crystal  symmetry  case  functional  defect formation energy [eV]
Ta2W2Ge3Si5  Pm  neutral Ta vacancy (next to 3 Ge and 7 Si), 24-atom cell, from the pure elements  PET-OMAD-S (machine-learned potential)  3.2